Crystal  Symmetry  Functional  Result
Y4ZrNbZn6  C2/m  DFT (PBEsol)  lowest optical phonon frequency at Γ (imaginary shown as negative) 54.94 cm-1
BaAg2VS4  I222  PET-OMat-S (machine-learned potential)  isotropic shear modulus μ (Hill approximation) 14.64 GPa; Hill Young's modulus EH 38.90 GPa; ν (Hill average) 0.328; longitudinal wave velocity of the polycrystalline aggregate 3.534 km s⁻¹; isotropic aggregate VS 1.786 km s⁻¹; Debye temperature ΘD from the average sound velocity 206.5 K